[r2SCAN] Sr2N2Cl (space group C2/c), point defect Va_N^×, supercell of 30 atoms: average DOS within approximately ±0.4 eV of the Fermi level = 0.372 states/eV per atom
[r2SCAN] AcMoGeO6 (space group P312), neutral H interstitial, 27-atom cell: average DOS within approximately ±0.4 eV of the Fermi level = 0.167 states/eV per atom, spin polarization P close to the Fermi level = 94.56 %, total spin moment per cell = 4 μ_B, maximum site-projected spin moment = 1.319 μ_B
[TASK] Mg5CuNi2O8 (space group P4/mmm), neutral Mg-on-Ni antisite (site 2 of 2), 32-atom cell (remark: doubtful): average DOS within approximately ±0.4 eV of the Fermi level = 0.073 states/eV per atom, spin polarization P close to the Fermi level = 66.78 %, total spin moment per cell = 4.139 μ_B, maximum site-projected spin moment = 1.656 μ_B
[HISS] NbWGeSi3 (space group P4mm), point defect Va_W^×, supercell of 24 atoms: average DOS within approximately ±0.4 eV of the Fermi level = 0.232 states/eV per atom
[r2SCAN+SOC] SrPtAuIn (space group R3m): average DOS within approximately ±0.4 eV of the Fermi level = 0.390 states/eV per atom
[r2SCAN+D3(BJ)] HfTiTe4 (space group P-3m1), point defect As_Te (site 2 of 4), sublattice concentration 1/24: average DOS within approximately ±0.4 eV of the Fermi level = 0.313 states/eV per atom
[r2SCAN] Rh3Ni2 (space group I4/mmm), point defect Au_Rh (next to 4 Ni and 8 Rh), sublattice concentration 1/15: average DOS within approximately ±0.4 eV of the Fermi level = 1.591 states/eV per atom
[LDA] LaPd4In2 (space group I4/mmm): average DOS within approximately ±0.4 eV of the Fermi level = 0.436 states/eV per atom
[r2SCAN+SOC] BaPd4B (space group Pnma), point defect Au_Pd (11-fold site), sublattice concentration 1/16: average DOS within approximately ±0.4 eV of the Fermi level = 0.297 states/eV per atom
[PBEsol] NbGe2 (space group P6422): average DOS within approximately ±0.4 eV of the Fermi level = 0.356 states/eV per atom
[BEEF-vdW] U2RuC2 (space group I4/mmm), point defect B_C, sublattice concentration 1/10: average DOS within approximately ±0.4 eV of the Fermi level = 1.427 states/eV per atom, spin polarization P close to the Fermi level = 35.61 %, total spin moment per cell = 5.44 μ_B, maximum site-projected spin moment = 0.804 μ_B
[PBEsol] Ti2TaPt3 (space group Imma), point defect Nb_Ti (next to 8 Pt, 2 Ta and 2 Ti), sublattice concentration 1/12: average DOS within approximately ±0.4 eV of the Fermi level = 0.798 states/eV per atom